Computed values

BiS$_{2}$ in P$\bar{1}$, #2
functional: r²SCAN50
theoretical smallest valence-to-conduction band gap at the same k-point: 4.102 eV

InRhF$_{6}$ in R$\bar{3}$, #148
functional: HSE06 hybrid DFT
θ$_{D}$^el: 323.3 K